Simulation summary

formula & space group & system & theory & result \\
\hline
TaW$_6$Mo & Cmmm, orthorhombic & Pb$_{Mo}$ defect, 1 in 4 & HSE06 & near-Fermi-level density of states (DOS, window half-width ≈ 0.4 eV) 0.336 states/eV per atom \\
Zr3ZnN & Cmcm & - & LDA & near-Fermi-level density of states (DOS, window half-width ≈ 0.4 eV) 0.683 states/eV per atom \\
Mn$_2$FeNiGe$_2$ & Amm2, orthorhombic & - & r2SCAN & near-Fermi-level density of states (DOS, window half-width ≈ 0.4 eV) 0.517 states/eV per atom; DOS spin polarization near E$_F$ -22.99 %; highest spin magnetic moment among all atomic sites 3.605 μB \\
Hf$_2$PtSi$_2$ & P4/mbm, tetragonal & neutral Vac$_{Pt}$ defect, 40-atom cell & PBEsol & near-Fermi-level density of states (DOS, window half-width ≈ 0.4 eV) 0.391 states/eV per atom \\
RhZn2Ga & P4/mmm & Ag substituting for Rh, 1 in 8 & HSE06 & near-Fermi-level density of states (DOS, window half-width ≈ 0.4 eV) 0.269 states/eV per atom \\
LaRh6Sn4 & P-6m2 & Pb substituting for Sn (9-fold site), 1 in 12 & r2SCAN & near-Fermi-level density of states (DOS, window half-width ≈ 0.4 eV) 0.472 states/eV per atom \\
PtNi$_2$Sn$_4$ & R$\bar{3}$m, rhombohedral & - & HSE06 & near-Fermi-level density of states (DOS, window half-width ≈ 0.4 eV) 0.278 states/eV per atom \\
TiSTe & P2/m & I substituting for Te, 1 in 8 & rVV10 & near-Fermi-level density of states (DOS, window half-width ≈ 0.4 eV) 0.506 states/eV per atom \\
La$_3$V$_2$N$_6$ & I4/mmm, tetragonal & - & r2SCAN & near-Fermi-level density of states (DOS, window half-width ≈ 0.4 eV) 0.235 states/eV per atom \\
La$_8$GeSe$_7$ & I4/mmm, tetragonal & P$_{Se}$ defect (site 2 of 2), 1 in 14 & BEEF-vdW & near-Fermi-level density of states (DOS, window half-width ≈ 0.4 eV) 0.622 states/eV per atom \\
V$_9$W$_4$ & R$\bar{3}$m, rhombohedral & - & HSE06 & near-Fermi-level density of states (DOS, window half-width ≈ 0.4 eV) 0.500 states/eV per atom \\
Ta$_3$PbS$_6$ & P6$_3$/mcm, hexagonal & Nb$_{Ta}$ defect (site 1 of 2), 1 in 12 & r2SCAN+rVV10+SOC & near-Fermi-level density of states (DOS, window half-width ≈ 0.4 eV) 0.298 states/eV per atom \\